Computed values

LAK on r2SCAN geometries gives an O atom (bonded to 3 In and 1 Ga; 2.78 Å from the defect) at an O vacancy holding one H (charge +1; as H on metal; the missing O was bonded to 3 In; nearest metals In at 2.2 Å, In at 2.5 Å, In at 2.6 Å, In at 2.8 Å and Ga at 3.0 Å) in In-Ga-O in the amorphous phase (In:Ga at. ratio 3:1) (remark: such values missed their lab check; a learned potential made the glass) a quadrupole coupling C_Q of ¹⁷O of 2.40 MHz.

LAK on r2SCAN geometries predicts that an O atom (bonded to 3 Ga; 3.11 Å from the defect) at interstitial H (charge -1; as a hydroxyl; nearest metals Ga at 2.3 Å, Ga at 2.6 Å, In at 2.7 Å, Ga at 2.8 Å and Ga at 3.1 Å) in amorphous In-Ga oxide (In:Ga = 1:5) (remark: such values missed their lab check; a learned potential made the glass; metals trap two of the electrons, and in HSE06 such forms are almost never as stable as charge +1) has a quadrupole coupling C_Q of ¹⁷O of -5.28 MHz.

DFT-r2SCAN predicts that an O atom (bonded to 3 Ga at 1.84 to 1.91 Å) in In-Ga-O in the amorphous phase (In:Ga at. ratio 1:2) (pristine structure from quench run 5) (remark: such values missed their lab check; a learned potential made the glass) has a quadrupole coupling C_Q of ¹⁷O of 6.19 MHz and a field-gradient asymmetry η of 0.27.

DFT-r2SCAN gives an O atom (bonded to 3 In and 1 Ga; 3.37 Å from the defect) at an O vacancy with one H 3.6 Å away (charge -1; as H on metal; the missing O was bonded to 3 In and 1 Zn; the metals nearest to the vacant site are In at 1.7 Å, In at 2.0 Å, In at 2.3 Å, In at 3.5 Å and In at 3.9 Å) in amorphous indium gallium zinc oxide with an atomic ratio of In:Ga:Zn = 10:1:1 (remark: such values missed their lab check; a learned potential made the glass; it may ionize in a larger cell; metals trap two of the electrons, and in HSE06 such forms are almost never as stable as charge +1) a quadrupole coupling C_Q of ¹⁷O of 3.79 MHz and a field-gradient asymmetry η of 0.26.

HSE06 on r2SCAN geometries predicts that an O atom (bonded to 3 Ga; 3.42 Å from the defect) at an O vacancy (charge +2; the missing O was bonded to 3 Ga; nearest metals Ga at 1.6 Å, Ga at 2.2 Å, Ga at 2.6 Å, Ga at 3.3 Å and Ga at 3.4 Å) in amorphous Ga-Zn oxide (Ga:Zn = 5:1) (remark: such values missed their lab check; a learned potential made the glass; includes a lasting rearrangement of the glass; the sign means little, as η is near 1) has a quadrupole coupling C_Q of ¹⁷O of 4.73 MHz.

HSE06 on r2SCAN geometries predicts that an O atom (bonded to 3 In and 1 Ga; 3.52 Å from the defect) at an O vacancy holding one H (charge -1; as H on metal; the missing O was bonded to 2 In and 2 Ga; nearest metals Ga at 1.9 Å, In at 2.1 Å, In at 2.2 Å, Ga at 2.3 Å and Ga at 3.6 Å) in In-Ga-O in the amorphous phase (In:Ga at. ratio 1:1) (remark: such values missed their lab check; a learned potential made the glass; metals trap two of the electrons, and in HSE06 such forms are almost never as stable as charge +1) has a quadrupole coupling C_Q of ¹⁷O of -3.46 MHz.

DFT-r2SCAN gives an O atom (neighbours Ga at 1.93 Å (which has 4 O), Ga at 1.95 Å (3 O), Zn at 2.01 Å (4 O), In at 2.55 Å (6 O); 3.16 Å from the defect) at interstitial H (charge -1; as H on metal; nearest metals Ga at 1.6 Å, Ga at 1.9 Å, Zn at 3.1 Å, In at 3.1 Å and Ga at 3.4 Å) in amorphous indium gallium zinc oxide with an atomic ratio of In:Ga:Zn = 2:1:2 (remark: such values missed their lab check; a learned potential made the glass; usually not the lowest form at this charge; includes a lasting rearrangement of the glass) a quadrupole coupling C_Q of ¹⁷O of 4.67 MHz and a field-gradient asymmetry η of 0.18.

DFT-r2SCAN gives an O atom (bonded to 4 Zn at 1.94 to 2.30 Å) in Ga-Zn-O in the amorphous phase (Ga:Zn at. ratio 1:5) (pristine structure from quench run 3) (remark: such values missed their lab check; a learned potential made the glass) a quadrupole coupling C_Q of ¹⁷O of 1.95 MHz and a field-gradient asymmetry η of 0.88.

DFT-r2SCAN gives an O atom (bonded to 1 Ga and 2 Zn at 1.84 to 1.86 Å) in amorphous Ga-Zn oxide (Ga:Zn = 1:2) (defect-free, quenched sample 5) (remark: such values missed their lab check; a learned potential made the glass) a quadrupole coupling C_Q of ¹⁷O of 5.50 MHz and a field-gradient asymmetry η of 0.06.

DFT-r2SCAN gives an O atom (bonded to 2 Ga and 1 Zn; 3.57 Å from the defect) at an O vacancy holding two H (charge 0; as two H on metals; the missing O was bonded to 2 Ga and 2 Zn; nearest metals Zn at 1.7 Å, Ga at 2.0 Å, Ga at 2.2 Å, Zn at 2.4 Å and Zn at 3.5 Å) in Ga-Zn-O in the amorphous phase (Ga:Zn at. ratio 2:1) (remark: such values missed their lab check; a learned potential made the glass) a quadrupole coupling C_Q of ¹⁷O of 5.08 MHz and a field-gradient asymmetry η of 0.21.

HSE06 on r2SCAN geometries predicts that an O atom (bonded to 4 In; 3.24 Å from the defect) at an O vacancy (charge 0; the missing O was bonded to 4 In; nearest metals In at 1.9 Å, In at 2.1 Å, In at 2.3 Å, In at 2.8 Å and In at 3.9 Å) in amorphous In2O3 (a-In2O3) (remark: such values missed their lab check; a learned potential made the glass; the structure isn't a minimum in HSE06; it may ionize in a larger cell) has a quadrupole coupling C_Q of ¹⁷O of 3.44 MHz.

HSE06 on r2SCAN geometries predicts that an O atom (bonded to 3 Ga at 1.86 to 1.94 Å) (the higher in coupling of 2 such) in amorphous Ga2O3 (a-Ga2O3) (pristine structure from quench run 6) (remark: such values missed their lab check; a learned potential made the glass) has a quadrupole coupling C_Q of ¹⁷O of 6.22 MHz.

HSE06 on r2SCAN geometries gives an O atom (bonded to 2 In and 2 Zn; 3.75 Å from the defect) at interstitial H (charge -1; as H on metal; nearest metals Ga at 1.6 Å, Zn at 1.8 Å, Ga at 2.9 Å, Ga at 3.2 Å and In at 3.4 Å) in amorphous indium gallium zinc oxide with an atomic ratio of In:Ga:Zn = 3:2:1 (remark: such values missed their lab check; a learned potential made the glass; usually not the lowest form at this charge) a quadrupole coupling C_Q of ¹⁷O of -2.36 MHz.

DFT-r2SCAN predicts that an O atom (bonded to 3 In; 2.69 Å from the defect) at interstitial H (charge +1; as a hydroxyl; nearest metals In at 2.6 Å, In at 2.7 Å, In at 2.8 Å, In at 2.9 Å and In at 3.1 Å) in amorphous In-Zn oxide (In:Zn = 5:1) (remark: such values missed their lab check; a learned potential made the glass) has a quadrupole coupling C_Q of ¹⁷O of 5.04 MHz and a field-gradient asymmetry η of 0.30.

HSE06 on r2SCAN geometries gives an O atom (bonded to 1 Ga and 2 Zn; 3.56 Å from the defect) at interstitial H (charge -1; as a hydroxyl; nearest metals Ga at 2.5 Å, Ga at 2.6 Å, Zn at 2.6 Å, Zn at 2.9 Å and Zn at 3.4 Å) in amorphous Ga-Zn oxide (Ga:Zn = 1:1) (remark: such values missed their lab check; a learned potential made the glass; metals trap two of the electrons; includes a lasting rearrangement of the glass) a quadrupole coupling C_Q of ¹⁷O of 5.31 MHz.

LAK on r2SCAN geometries predicts that an O atom (bonded to 2 In and 1 Ga; to 2 In, 1 Ga and 1 Zn without the defect; 2.73 Å from the defect) at an O vacancy holding two H (charge 0; as two H on metals; the missing O was bonded to 2 In, 1 Ga and 1 Zn; nearest metals In at 2.0 Å, Ga at 2.3 Å, Zn at 2.6 Å, In at 2.6 Å and Zn at 3.5 Å) in InGaZnO4 in a low-density amorphous state at 4.75 g/cm³ (remark: such values missed their lab check; a learned potential made the glass; includes a lasting rearrangement of the glass) has a quadrupole coupling C_Q of ¹⁷O of 2.90 MHz.

LAK on r2SCAN geometries predicts that an O atom (bonded to 2 In, 1 Ga and 1 Zn; 3.01 Å from the defect) at interstitial H (charge +1; as a hydroxyl; nearest metals Ga at 2.5 Å, In at 2.6 Å, In at 2.8 Å, In at 2.8 Å and In at 3.1 Å) in amorphous indium gallium zinc oxide with an atomic ratio of In:Ga:Zn = 2:3:1 (remark: such values missed their lab check; a learned potential made the glass) has a quadrupole coupling C_Q of ¹⁷O of 2.67 MHz.

DFT-r2SCAN gives an O atom (bonded to 4 Zn; 3.02 Å from the defect) at interstitial H (charge +1; as a hydroxyl; nearest metals Zn at 2.3 Å, Zn at 2.4 Å, Zn at 2.6 Å, Zn at 2.7 Å and Zn at 2.8 Å) in In-Zn-O in the amorphous phase (In:Zn at. ratio 1:5) (remark: such values missed their lab check; a learned potential made the glass; includes a lasting rearrangement of the glass; the sign means little, as η is near 1) a quadrupole coupling C_Q of ¹⁷O of -3.31 MHz and a field-gradient asymmetry η of 0.91.

DFT-r2SCAN gives an O atom (bonded to 1 In, 1 Ga and 1 Zn; 3.58 Å from the defect) at an O vacancy (charge 0; the missing O was bonded to 4 In; nearest metals In at 1.9 Å, In at 2.3 Å, In at 2.6 Å, In at 2.6 Å and In at 2.8 Å) in amorphous indium gallium zinc oxide with an atomic ratio of In:Ga:Zn = 3:1:1 (remark: such values missed their lab check; a learned potential made the glass; it may ionize in a larger cell) a quadrupole coupling C_Q of ¹⁷O of 4.59 MHz and a field-gradient asymmetry η of 0.43.

DFT-r2SCAN gives an O atom (bonded to 2 In and 2 Zn; to 3 In and 1 Zn without the defect; 1.64 Å from the defect) at an O vacancy (charge +2; the missing O was bonded to 1 In and 3 Zn; nearest metals Zn at 1.9 Å, Zn at 2.3 Å, Zn at 2.4 Å, In at 2.5 Å and In at 3.3 Å) in In-Zn-O in the amorphous phase (In:Zn at. ratio 2:1) (remark: such values missed their lab check; a learned potential made the glass) a quadrupole coupling C_Q of ¹⁷O of -2.61 MHz and a field-gradient asymmetry η of 0.68.

DFT-r2SCAN predicts that an O atom (bonded to 1 In, 1 Ga and 2 Zn at 1.91 to 2.16 Å) in amorphous indium gallium zinc oxide with an atomic ratio of In:Ga:Zn = 1:3:2 (pristine structure from quench run 8) (remark: such values missed their lab check; a learned potential made the glass) has a quadrupole coupling C_Q of ¹⁷O of 3.42 MHz and a field-gradient asymmetry η of 0.57.

LAK on r2SCAN geometries predicts that an O atom (bonded to 3 Ga; 2.62 Å from the defect) at interstitial H (charge +1; as a hydroxyl; nearest metals Ga at 2.4 Å, Ga at 2.4 Å, Ga at 2.7 Å, In at 3.1 Å and Ga at 3.1 Å) in amorphous In-Ga-Zn oxide (In:Ga:Zn = 1:4:1) (remark: such values missed their lab check; a learned potential made the glass) has a quadrupole coupling C_Q of ¹⁷O of 4.18 MHz.

HSE06 on r2SCAN geometries predicts that an O atom (neighbours Ga at 1.82 Å (which has 4 O), Zn at 1.90 Å (3 O), Zn at 1.95 Å (4 O); 3.13 Å from the defect) at an O vacancy (charge 0; the missing O was bonded to 3 Zn; nearest metals Zn at 1.6 Å, Zn at 1.7 Å, Zn at 2.1 Å, Zn at 3.0 Å and Zn at 3.0 Å) in amorphous indium gallium zinc oxide with an atomic ratio of In:Ga:Zn = 1:1:4 (remark: such values missed their lab check; a learned potential made the glass; the sign means little, as η is near 1) has a quadrupole coupling C_Q of ¹⁷O of -4.59 MHz and a field-gradient asymmetry η of 0.95.

DFT-r2SCAN gives an O atom (bonded to 4 Zn; 3.57 Å from the defect) at an O vacancy (charge 0; the missing O was bonded to 1 Ga and 3 Zn; nearest metals Zn at 1.5 Å, Ga at 1.6 Å, Zn at 2.0 Å, Zn at 2.7 Å and Zn at 3.5 Å) in amorphous indium gallium zinc oxide with an atomic ratio of In:Ga:Zn = 1:3:6 (remark: such values missed their lab check; a learned potential made the glass) a quadrupole coupling C_Q of ¹⁷O of -1.92 MHz and a field-gradient asymmetry η of 0.37.